r²SCAN+rVV10 predicts that La6Sb3P2Te in C2/m, no. 12 has an EFG Vzz (P) of -0.45 ×10²¹ V/m², an asymmetry parameter of the electric field gradient at P of 0.41, an EFG Vzz (Te) of -2.45 ×10²¹ V/m² and an asymmetry parameter of the electric field gradient at Te of 0.49.

r²SCAN+rVV10 predicts that Rb2ZrCl4F2 in C2/m has an energy above the convex hull of 24 meV per atom, a cohesion energy of 4.43 eV/atom and a calculated density of 3.31 g cm⁻³.

r²SCAN+U predicts that Ti3CuLa2O10 in I-4m2, no. 119 has an energy above the convex hull of 56 meV per atom and a calculated density of 5.56 g cm⁻³.

DFT-r2SCAN gives ZrCr2Na3Se6 in C2/m, no. 12 a magnetic moment of 0.6 Bohr magnetons per atom.

r²SCAN+rVV10 gives In2CaBa2As4 in C2/m, no. 12 an EFG Vzz (Ba) of -2.51 ×10²¹ V/m², an asymmetry parameter of the electric field gradient at Ba of 0.46, a magnitude of the Ba quadrupole coupling constant of 14.3 MHz, a highest-frequency Ba NQR line of 7.41 MHz, an EFG Vzz (Ca) of 4.09 ×10²¹ V/m² and an asymmetry parameter of the electric field gradient at Ca of 0.06.

DFT-r2SCAN predicts that Pt2Hf3Sc in Pmc21, no. 26 has an EFG Vzz (Sc) of -2.07 ×10²¹ V/m², an asymmetry parameter of the electric field gradient at Sc of 0.12, a magnitude of the Sc quadrupole coupling constant of 11.0 MHz and a highest-frequency Sc NQR line of 2.36 MHz.

DFT-r2SCAN gives LiMoFeAl in F-43m a Li–Al nearest-neighbor distance of 2.52 Å, a Li–Mo nearest-neighbor distance of 2.52 Å and a Mo–Fe nearest-neighbor distance of 2.52 Å.

r²SCAN+rVV10 predicts that SbPoCl in P63mc has a volume per atom of 32 A^3/atom.